Calculated properties

Crystal	Symmetry	System	Method	Remark	Result
SrPbTi2O6	Fm-3m	-	DFT (r2SCAN)	doubtful	hole eff. mass (directional harmonic avg.) 1.393 m0
Zr2TiSnN4Cl4	Fmm2	-	DFT (LDA)	doubtful	hole eff. mass (directional harmonic avg.) 0.607 m0
ordered InCl0.5Br0.5	Amm2	-	vdW-DF-cx	-	hole eff. mass (directional harmonic avg.) 0.328 m0
In2SeS	P3m1	sheet, 1 layer	PBE+D3(BJ)	-	hole eff. mass (directional harmonic avg.) 4.000 m0
ordered Ba0.5Sr0.5F2	R-3m	-	DFT-PBE	doubtful	hole eff. mass (directional harmonic avg.) 4.059 m0
Sr2AlIn3S8	Pm	-	WC	doubtful	hole eff. mass (directional harmonic avg.) 0.939 m0
ordered PdTe0.5Se1.5	P21	-	DFT-PBE	-	hole eff. mass (directional harmonic avg.) 1.019 m0; VRH shear modulus G 13.30 GPa; E_Hill 32.67 GPa; Poisson's ratio (Voigt–Reuss–Hill average) 0.228; longitudinal sound velocity vl (polycrystalline) 2.472 km s⁻¹
MgCdZn2O4	P3m1	-	DFT-PBEsol	-	hole eff. mass (directional harmonic avg.) 0.490 m0; VRH shear modulus G 30.70 GPa; E_Hill 85.25 GPa; single-crystal elastic constant C11 170.3 GPa; single-crystal elastic constant C12 104.2 GPa
In2GaAlO6	R3	-	DFT-PBEsol	-	hole eff. mass (directional harmonic avg.) 1.657 m0; VRH shear modulus G 86.79 GPa; E_Hill 224.1 GPa; single-crystal elastic constant C11 348.3 GPa; single-crystal elastic constant C12 157.6 GPa; single-crystal elastic constant C13 99.16 GPa
Cu2In2STeSe2	C2	-	PBE+U	doubtful: the gap is so narrow that the bands may be inverted	hole eff. mass (directional harmonic avg.) 0.116 m0
MgCdZn4O6	P3m1	-	DFT-PBE	-	hole eff. mass (directional harmonic avg.) 0.462 m0
Y2InCu3O6	C2/m	-	DFT-PBEsol	doubtful	hole eff. mass (directional harmonic avg.) 2.611 m0
PbC2O4	P-1	freestanding sheet, 1-layer slab	DFT (LDA)	-	hole eff. mass (directional harmonic avg.) 2.198 m0
YCl3	C2/m	sheet, 1 layer	PBE+D3(BJ)	-	hole eff. mass (directional harmonic avg.) 1.604 m0
Ti4PdPt3Sn4	P-43m	-	AM05	-	hole eff. mass (directional harmonic avg.) 0.797 m0
Sn3GeHf2N8	Pm	-	DFT-PBEsol	doubtful	hole eff. mass (directional harmonic avg.) 1.379 m0
Li8SiGeO8	Amm2	-	DFT (LDA)	doubtful	hole eff. mass (directional harmonic avg.) 2.981 m0
ordered Sn0.5Si0.5O2	C2	-	PW91	-	hole eff. mass (directional harmonic avg.) 1.986 m0
Sn5ZnO6	Pm	-	r2SCAN+D3(BJ)	-	hole eff. mass (directional harmonic avg.) 0.766 m0
BaSrZrTiO6	F-43m	-	DFT (LDA)	doubtful	hole eff. mass (directional harmonic avg.) 1.144 m0
H16As3PF4	Cm	-	r2SCAN+D3(BJ)-ATM	doubtful	hole eff. mass (directional harmonic avg.) 4.493 m0
KNa2Nb3O9	P3m1	-	AM05	doubtful	hole eff. mass (directional harmonic avg.) 1.638 m0
Sn2Ge2SeTe3	Cm	-	DFT-PBE	doubtful: the gap is so narrow that the bands may be inverted	hole eff. mass (directional harmonic avg.) 0.313 m0
K2ZnS2O6	R-3m	-	DFT-PBE	-	hole eff. mass (directional harmonic avg.) 6.458 m0
Ag2MgGeTeS3	Cc	-	DFT-PBEsol	-	hole eff. mass (directional harmonic avg.) 0.523 m0; mixing enthalpy with respect to Ama2 Ag2MgGeS4 and Ama2 Ag2MgGeTe4 14.21 meV per atom
Hf3ZrS5Se3	Pm	-	r2SCAN+D3(BJ)	-	hole eff. mass (directional harmonic avg.) 0.319 m0
Zn7CdS2Se2Te4	Pm	-	DFT-PBEsol	-	hole eff. mass (directional harmonic avg.) 0.189 m0; mixing enthalpy with respect to R3m Cd4SSeTe2 and R3m Zn4SSeTe2 7.196 meV per atom
Hf2ZrS4Te2	C2/m	freestanding sheet, N = 2 layers	r2SCAN+D3(BJ)	-	hole eff. mass (directional harmonic avg.) 0.245 m0
Al4AsPSb2	Pm	-	rSCAN	-	hole eff. mass (directional harmonic avg.) 0.332 m0
Cu2Ag2SO	Cmm2	-	DFT (r2SCAN)	-	hole eff. mass (directional harmonic avg.) 0.365 m0; highest Γ-point phonon frequency of the simulation cell 605.2 cm⁻¹
InGaSSe	P3m1	sheet, 2 layers	PBE+D3(BJ)	-	hole eff. mass (directional harmonic avg.) 0.396 m0
BaCaHfZrO6	I-4	-	mBJ	doubtful	hole eff. mass (directional harmonic avg.) 1.698 m0